Computed values

Q: What does PBEsol give for Mg2Cd2HgTe5 (R3m) (at 1.5 GPa)?
A: The mean atomic volume is 32.7 Å^3/atom.

Q: What does PBEsol+DMFT give for Co3MoN4 (Pmn21)?
A: The maximum long-time d-shell magnetic moment in the paramagnetic phase is 0.264 μB, the max. instantaneous d moment is 1.699 μB and the mass enhancement factor is 1.405.

Q: What does MS2 give for RbSnH (P21/m) (on the lattice of KSnH)?
A: The calculated band gap Eg is 0.77 eV.

Task: estimate the r2SCAN result for Cs2MgPbS4 (I-42m).
Answer: minimum optical phonon frequency ω_min at the Γ point (imaginary modes negative) 44.17 1/cm

Task: estimate the LDA result for CGe2Si2 (Imm2).
Answer: calculated band gap Eg 0.00 eV

Q: What does SevenNet-l3i5+D3(BJ) (machine-learned potential) give for CsRbBi2F8 (C2)?
A: The compression modulus is 32 GPa.

Task: estimate the PBEsol result for Na6TePo2 (Immm).
Answer: mean atomic volume 33.3 Å^3/atom

Q: What does HSE06 give for CsHS3 (P21)?
A: The mean atomic volume is 29.6 Å^3/atom.

Task: estimate the rev-vdW-DF2 result for VSTe (R-3m).
Answer: mean density of states in a window of roughly ±0.2 eV centred on EF 0.855 states/eV per atom, degree of spin polarisation around EF 45.24 % and largest local spin magnetic moment μ_spin 1.038 μB

Task: estimate the PBEsol result for Cd2ZnTe3 (P3m1) (+1% biaxial strain in the (0001) plane, other dimensions held).
Answer: E_strained − E_unstrained 1.935 meV/atom and mean biaxial stress (tension positive) 0.947 GPa

Task: estimate the vdW-DF-cx result for TaWV2S8 (P3m1) (remark: doubtful: it includes the strain energy of another functional's geometry).
Answer: heat of formation -1.24 eV per atom

Q: What does rVV10 give for Pb2SnBr6 (R-3m)?
A: The mh* (harmonic average over directions) is 2.264 m_0, the isotropic shear modulus μ (Hill approximation) is 7.57 GPa, the Young's modulus E in the Hill approximation is 20.00 GPa, the stiffness matrix element C11 is 32.42 GPa and the stiffness matrix element C12 is 13.77 GPa.

Task: estimate the PET-OMat-S (machine-learned potential) result for CaNi3ZnAl (P2/m) (-1.5% uniaxial strain along [100]).
Answer: mean atomic volume 15.0 Å^3/atom

Q: What does BEEF-vdW give for TiSnTaS6 (P3m1) (remark: doubtful: it relaxed to a cell whose proportions differ from the given one's by over 8%)?
A: The mean density of states in a window of roughly ±0.2 eV centred on EF is 0.337 states/eV per atom.

Task: estimate the PET-MAD-S 1.6+D3(BJ) (machine-learned potential) result for Sr2TiO4 (Pbam).
Answer: minimum optical phonon frequency ω_min at the Γ point (imaginary modes negative) -268.1 1/cm

Q: What does PBEsol give for Au2Ge2BiSb (Pm) (+1% uniaxial strain along [001], other dimensions held)?
A: The calculated band gap Eg is 0.00 eV.

Q: What does LDA give for Rb2PdCl3Br (Amm2)?
A: The maximum zone-centre phonon frequency ω_max of the modelled cell is 344.1 1/cm.

Task: estimate the MACE-MPA-0 (machine-learned potential) result for W4Rh (R-3m).
Answer: minimum optical phonon frequency ω_min at the Γ point (imaginary modes negative) 29.54 1/cm

Task: estimate the GFN1-xTB (tight binding) result for B3N2P (P3m1).
Answer: stiffness matrix element C33 697.3 GPa, stiffness matrix element C44 194.8 GPa, polycrystalline Poisson's ratio ν (Hill average) 0.175, hardness (Vickers, empirical estimate) 33.38 GPa, isotropic aggregate VP 13.20 km/s and polycrystalline transverse sound velocity 8.280 km/s

Q: What does PBEsol give for Cd2InBiO6 (R3)?
A: The stiffness matrix element C44 is 52.22 GPa, the polycrystalline Poisson's ratio ν (Hill average) is 0.331, the isotropic aggregate VP is 5.119 km/s, the polycrystalline transverse sound velocity is 2.576 km/s and the Debye temperature from elastic wave velocities is 363.2 K.

Q: What does SevenNet-l3i5+D3(BJ) (machine-learned potential) give for LaLuCu2O4 (P-3m1)?
A: The isotropic shear modulus μ (Hill approximation) is 23.30 GPa, the Young's modulus E in the Hill approximation is 65.21 GPa, the stiffness matrix element C11 is 139.4 GPa, the stiffness matrix element C12 is 62.21 GPa, the stiffness matrix element C13 is 91.45 GPa and the stiffness matrix element C33 is 273.2 GPa.

Task: estimate the PBEsol result for In2GaAs2Sb (P-3m1).
Answer: compression modulus 67 GPa

Task: estimate the PBEsol result for ordered CdBr1.5Cl1.5 (C2).
Answer: electron effective mass 1.09 m_0

Q: What does mBEEF give for Sr2CaSb2 (Cmc21)?
A: The mean atomic volume is 38.5 Å^3/atom.

Q: What does MACE-MPA-0 (machine-learned potential) give for NbGe2 (I4/mmm) (remark: without LO-TO splitting)?
A: The ω_max(Γ) is 207 1/cm.

Task: estimate the vdW-DF3-opt1 result for La3FeBi (R3m) (+2% biaxial strain in the (0001) plane).
Answer: mean density of states in a window of roughly ±0.2 eV centred on EF 0.880 states/eV per atom, E_strained − E_unstrained 7.461 meV/atom and mean biaxial stress (tension positive) 2.095 GPa

Q: What does HSE06 give for Zr3ScAg4 (I4mm)?
A: The minimum optical phonon frequency ω_min at the Γ point (imaginary modes negative) is 68.29 1/cm.

Q: What does r2SCAN give for CsLi2VO4 (I-42m)?
A: The ρ is 3.692 g/cm³, the mean nearest-neighbor separation is 1.979 angstrom, the lattice constant a is 5.563 angstrom, the unit-cell parameter c is 7.607 angstrom and the mean bond length between the Cs site and its 4 nearest neighbours is 2.781 angstrom.

Q: What does HISS+SOC give for MoPtZn (P4mm)?
A: The mean density of states in a window of roughly ±0.2 eV centred on EF is 0.322 states/eV per atom.

Q: What does PBEsol give for Cd2SnGeN4 (I-4)?
A: The heat of formation is 0.05 eV per atom.

Q: What does r2SCAN give for AlB4N5 (I-4m2) (+2% uniaxial strain along [110])?
A: The average strain perpendicular to the loading direction is -0.426 %.

Task: estimate the PBEsol result for VNiGa (I4mm).
Answer: stiffness matrix element C13 164.7 GPa, stiffness matrix element C33 239.5 GPa, stiffness matrix element C44 134.8 GPa, unscreened plasma energy averaged over polarisation directions 3.959 eV, ωp (basal plane) 3.862 eV and free-carrier plasma energy in the c direction 4.148 eV